scheelite-type rubidium pertechnetate(0 0 1), 6.5 Å thick layer
functional: LDA
remark: doubtful: it includes the strain energy of another functional's geometry
specific surface energy: 0.22 J/m²